Computed values

Formula  Space group  Case  Theory  Remark  Result
GaAl2Sb3(010) surface  Cc  13.0 Å film  DFT-PBEsol  -  calculated energy band gap 0.54 eV
Fe13Ge3  Pm-3m  W substituting for Fe (site 2 of 4), 1 in 26  BEEF-vdW  doubtful: it includes the strain energy of another functional's geometry  substitutional energy 0.25 eV
WCrCo2  P4/mmm  Ta_W, 1 in 8  DFT-HSE06  -  substitutional energy -0.61 eV
In4AsSb3  P-1  Sb_As^{0}, 32-atom cell, from the pure elements  SevenNet-l3i5 (machine-learned potential)  doubtful  defect formation enthalpy ΔHf 0.03 eV
LaPdSi(11-20) surface  P63/mmc  8.4 Å film  HSE12s  -  work function Φ 3.81 eV
BaMn2Ge2(100) surface  I4/mmm  6.0 Å film  DFT-HSE06  -  density of states N(E) averaged over approximately EF ± 0.2 eV 0.299 states/eV per atom; spin polarization near the Fermi level 6.70 %; maximum spin magnetic moment on a single atom 3.593 μB
SrZn2Sn2  P21/m  -  r2SCAN+SOC  -  formation energy -0.40 eV per atom
Hf3TiSe8  P1  -  DFT-HSE06  -  density ρ 7.659 g/cm3; ⟨dNN⟩ 2.595 Å; lattice parameter along the a axis 6.287 Å; lattice parameter b 6.367 Å; lattice parameter c 6.582 Å; Hf–neighbour distance averaged over the 7 closest atoms 2.723 Å
BaCuSi2O6  I4/mmm  -  PBEsol+SOC  -  maximum spin magnetic moment on a single atom 0.586 μB; maximum absolute local orbital moment 0.103 μB
Ti2Ta2Pt4Al5Cu3  Fmm2  -  PET-OMat-S (machine-learned potential)  -  GH 50.42 GPa; modulus of elasticity (Hill average) 136.5 GPa; maximum zone-centre vibrational frequency of the computational cell 355.8 cm^-1; Poisson's ratio (Hill) 0.354; vL (polycrystal) 4.550 km/s; polycrystalline transverse sound velocity 2.163 km/s
Cu2CdSiS4  Pmn21  Bi_S (site 1 of 3), 1 in 16  r2SCAN+D4  -  net spin magnetization integrated over the cell 1 μB; maximum spin magnetic moment on a single atom 0.191 μB
TiTa3RuCo7  R3m  Pd substituting for Ru, 1 in 4  DFT-PBEsol  doubtful  net spin magnetization integrated over the cell 8.073 μB
Sc2BiSe  C2/m  -  DFT-r2SCAN  -  density of states N(E) averaged over approximately EF ± 0.4 eV 0.504 states/eV per atom; GH 44.88 GPa; modulus of elasticity (Hill average) 111.8 GPa; Poisson's ratio (Hill) 0.245; vL (polycrystal) 4.469 km/s; polycrystalline transverse sound velocity 2.596 km/s
Ca2ZnNSb  P4/mmm  -  DFT-PBEsol  -  c33 136.5 GPa; c44 60.90 GPa; Poisson's ratio (Hill) 0.218; vL (polycrystal) 5.319 km/s; polycrystalline transverse sound velocity 3.192 km/s; elastic Debye temperature θD 390.1 K
Ta8Co3NiAl12  R-3m  -  DFT-PBEsol  -  formation energy -0.41 eV per atom
LaIn2BiSe4  P2/m  As_Se (next to 2 Bi, 3 In and 1 La), 1 in 16  DFT (LDA)  doubtful  net spin magnetization integrated over the cell 0.198 μB; maximum spin magnetic moment on a single atom 0.056 μB
Hf2ZrTiSe8  C2/m  Bi_Hf, 1 in 8  r2SCAN+rVV10  doubtful: it includes the strain energy of another functional's geometry  substitutional energy 4.19 eV
SrAlSiH  P3m1  -  GW (G0W0 from r2SCAN)  -  calculated minimum vertical band gap 1.843 eV
CaB2H8  P42/m  Ge substituting for B, 1 in 8  DD-RSH-CAM  -  calculated maximum gap around the Fermi energy 4.068 eV; calculated gap between the highest occupied and lowest unoccupied levels 3.099 eV; net spin magnetization integrated over the cell 1 μB; maximum spin magnetic moment on a single atom 0.133 μB
La3YO6  R-3  Ca substituting for La, 1 in 12  DFT-r2SCAN  -  lattice parameter along the a axis 10.11 Å; lattice parameter c 11.80 Å; average nearest-neighbor distance at the 6-coordinate dopant site 2.446 Å; volumetric strain based on volume per atom -0.707 %
spinel CdIn2Se4  Fd-3m  Cd_In^{0}, 28-atom cell, from the pure elements  TM  doubtful: it includes the strain energy of another functional's geometry  defect formation enthalpy ΔHf 1.19 eV
Ta2WMo6  C2/m  -  DFT-PBEsol  -  average volume per atom 15.8 Å³ per atom
Mg3Zn3S5Se(010) surface  Cm  11.8 Å film  DFT-PBEsol  -  E_surf 0.58 J/m²
Ba2Au4AgZn3  C222  Al_Zn (4-fold site), 1 in 9  DFT-PBEsol  -  density of states N(E) averaged over approximately EF ± 0.4 eV 0.433 states/eV per atom
YbCuBi  Cmc21  Zn_Cu, 1 in 8  DFT-r2SCAN  doubtful  density of states N(E) averaged over approximately EF ± 0.4 eV 1.795 states/eV per atom
LuVO3 perovskite(100) surface  -  8.3 Å film  DFT-HSE06  -  E_surf 1.46 J/m²
Ca5RhPd4  P4/mmm  (110) surface, 9.9 Å film  DFT-HSE06  -  calculated energy band gap 0.00 eV
Sc3As2S  -  (010) slab, about 8 Å thick, with Al for the outermost Sc  DFT-PBEsol  -  ⟨dNN⟩ 2.576 Å; geometric thickness (center to center of the outermost atoms) 5.622 Å; nearest-neighbour distance from a substitution site to the rest of the slab 2.499 Å
CsMnAs  P4/nmm  -  DFT-HSE06  doubtful: the cell's symmetry or starting geometry may have kept it from a lower structure  density of states N(E) averaged over approximately EF ± 0.4 eV 0.259 states/eV per atom
TiSn3S8  P-3m1  N substituting for S (site 3 of 4), 1 in 24  DFT (LDA)  -  calculated gap between the highest occupied and lowest unoccupied levels 0.099 eV
Pb4Cd2S3Se3(010) surface  C2/m  18.5 Å film  DFT-HSE06  -  CBM depth below vacuum 3.62 eV
VOF2  P21/c  -  DFT-PBEsol  -  density of states N(E) averaged over approximately EF ± 0.4 eV 0.324 states/eV per atom; spin polarization near the Fermi level 95.38 %; maximum spin magnetic moment on a single atom 0.778 μB